Simulation summary

Crystal & Space group & Functional & Shear modulus [GPa] & Young's modulus [GPa] \\
\hline
La$_2$CoN$_3$ & Immm & r²SCAN & 80 & 206 \\
Fe$_2$Rh$_3$Si & P4/mmm & r²SCAN & 87 & 229 \\
Y$_2$MnNiSi$_2$ & P2$_1$/m & r²SCAN & 65 & 159 \\
Sr$_3$NiPd$_8$ & R3m & r²SCAN & 35 & 93 \\
Ti$_4$MoNi$_3$ & Cmmm & r²SCAN & 45.5 & 125 \\
Nb$_5$MoSb$_2$ & P4$_2$/mcm & r²SCAN & 98 & 251 \\
FeMoF$_6$ & P2/m & r2SCAN+U & 27 & 64 \\
Fe$_2$O(AsO$_4$) & Pnma & r2SCAN+U & 42 & 113 \\
MnCo$_2$B$_2$ & Cmmm & r²SCAN & 130 & 322 \\
NaTh2AgSb2O2 & P-4m2 & r²SCAN & 43 & 110 \\
LiGaSn$_7$ & P$\bar{4}$3m & r2SCAN+rVV10 & 28 & 70 \\
Sr$_3$Sc$_2$O$_5$Se & P4/mmm & r²SCAN & 43 & 111 \\
RuOs$_2$O$_6$ & P4$_2$/mnm & r²SCAN & 107 & 286 \\
Ca$_3$Lu$_2$CrFe$_4$C$_{10}$ & Amm2 & r²SCAN & 83 & 203 \\
NaScGaZr$_2$N$_5$ & R3m & r²SCAN & 84 & 213 \\
FeOF & Pnma & r2SCAN+U & 39 & 103 \\
HfZrMn4 & R3m & r²SCAN & 86 & 184 \\
SrNi$_5$ & Cmcm & r²SCAN & 46 & 121 \\
CoRh$_2$ & Pnma & r²SCAN & 107 & 279 \\
L21 Co$_2$HfSi & - & r²SCAN & 90 & 236 \\
ScPtZn$_2$ & Fm$\bar{3}$m & r²SCAN & 44 & 120 \\
InTi$_2$S$_4$ & Fd$\bar{3}$m & r²SCAN & 30 & 81 \\
Fe$_4$Ru$_7$PdSn$_4$ & P$\bar{4}$3m & r²SCAN & 98 & 254 \\
CrRuSi$_2$ & P2$_1$ & r²SCAN & 127 & 316 \\